trigonal Li2PtBr6 in P-31m | rVV10 (remark: without LO-TO splitting) | highest optical phonon frequency at Γ 267 cm⁻¹
rhombohedral NbS2H in R3m | LDA (remark: without LO-TO splitting) | highest optical phonon frequency at Γ 1521 cm⁻¹
tetragonal Ag5Cu3 in I4mm | EAM (force field) (remark: without LO-TO splitting) | highest optical phonon frequency at Γ 212 cm⁻¹
MgSn3O4 in C2/m | MACE-MPA-0+D3(BJ) (machine-learned potential) (remark: without LO-TO splitting) | highest optical phonon frequency at Γ 519 cm⁻¹
orthorhombic Co3Cu4 in Imm2 | MEAM (force field) (remark: without LO-TO splitting) | highest optical phonon frequency at Γ 254 cm⁻¹
monoclinic Au3Ag2In in P2/m | PET-OMAD-S (machine-learned potential) (remark: doubtful; without LO-TO splitting) | highest optical phonon frequency at Γ 150 cm⁻¹
monoclinic Sr2HfPbO6 in P21/c | SevenNet-0+D3(BJ) (machine-learned potential) (remark: without LO-TO splitting) | highest optical phonon frequency at Γ 693 cm⁻¹
orthorhombic Ti2MoC3 in Pnma | PET-OMat-S (machine-learned potential) (remark: without LO-TO splitting) | highest optical phonon frequency at Γ 664 cm⁻¹
Co4Pt5Ni4 in I4/m | MACE-MPA-0 (machine-learned potential) (remark: without LO-TO splitting) | highest optical phonon frequency at Γ 236 cm⁻¹
tetragonal MgPt5Ag2 in I4/mmm | PET-MAD-S 1.6 (machine-learned potential) (remark: without LO-TO splitting) | highest optical phonon frequency at Γ 291 cm⁻¹
hexagonal CsScS2 in P63/mmc | PET-OMAD-S (machine-learned potential) (remark: without LO-TO splitting) | highest optical phonon frequency at Γ 358 cm⁻¹
monoclinic CuCdGaS3 in Cm | PBEsol (remark: without LO-TO splitting) | highest optical phonon frequency at Γ 366 cm⁻¹
Ba3Cu2Si4 in C2/m | PET-OMat-S (machine-learned potential) (remark: without LO-TO splitting) | highest optical phonon frequency at Γ 364 cm⁻¹
monoclinic BaIrCu in C2/m | PBEsol (remark: without LO-TO splitting) | highest optical phonon frequency at Γ 237 cm⁻¹
tetragonal Sc3Zn2In in P4/mmm | PBEsol (remark: without LO-TO splitting) | highest optical phonon frequency at Γ 216 cm⁻¹
Ti3TaIn2C2 in P3m1 | MACE-MPA-0 (machine-learned potential) (remark: without LO-TO splitting) | highest optical phonon frequency at Γ 533 cm⁻¹
rhombohedral ordered ScAs0.5Sb0.5 in R-3m | PET-OMat-S (machine-learned potential) (remark: without LO-TO splitting) | highest optical phonon frequency at Γ 245 cm⁻¹
BaAgAsTe3 in P21/m | PBEsol (remark: without LO-TO splitting) | highest optical phonon frequency at Γ 173 cm⁻¹
tetragonal FeCuAl in P4/nmm | PBEsol (remark: without LO-TO splitting) | highest optical phonon frequency at Γ 328 cm⁻¹
trigonal HfTiNbN3 in P3m1 | MACE-MPA-0 (machine-learned potential) (remark: without LO-TO splitting) | highest optical phonon frequency at Γ 527 cm⁻¹
rhombohedral In2Ga2BAs5 in R3m | PBEsol (remark: without LO-TO splitting) | highest optical phonon frequency at Γ 605 cm⁻¹
CrIr2Rh in Ama2 | PET-OMat-S (machine-learned potential) (remark: without LO-TO splitting) | highest optical phonon frequency at Γ 238 cm⁻¹
monoclinic Zr2Ta3Si4 in P21/c | PBEsol (remark: without LO-TO splitting) | highest optical phonon frequency at Γ 463 cm⁻¹
cubic CsLiSeO4 in F-43m | MACE-MPA-0 (machine-learned potential) (remark: without LO-TO splitting) | highest optical phonon frequency at Γ 837 cm⁻¹
tetragonal CaGa2SiN4 in I-42m | PET-OMat-S (machine-learned potential) (remark: without LO-TO splitting) | highest optical phonon frequency at Γ 793 cm⁻¹
tetragonal ordered Mg0.2Hg0.4Zn0.4Se in I-4m2 | MACE-MPA-0 (machine-learned potential) (remark: without LO-TO splitting) | highest optical phonon frequency at Γ 282 cm⁻¹
tetragonal Ta2Cr in I4/mmm | PBEsol (remark: without LO-TO splitting) | highest optical phonon frequency at Γ 234 cm⁻¹
tetragonal Co8Au in I4/mmm | r2SCAN (remark: without LO-TO splitting) | highest optical phonon frequency at Γ 283 cm⁻¹
tetragonal TiNbMoZn in P4mm | PBEsol (remark: without LO-TO splitting) | highest optical phonon frequency at Γ 275 cm⁻¹
tetragonal Ta2RuPt in I4/mmm | PBEsol (remark: without LO-TO splitting) | highest optical phonon frequency at Γ 207 cm⁻¹
tetragonal K4H3F in I4/mmm | PBEsol (remark: without LO-TO splitting) | highest optical phonon frequency at Γ 639 cm⁻¹
rhombohedral BeCd4SSe4 in R3m | PET-OMAD-S+D3(BJ) (machine-learned potential) (remark: without LO-TO splitting) | highest optical phonon frequency at Γ 533 cm⁻¹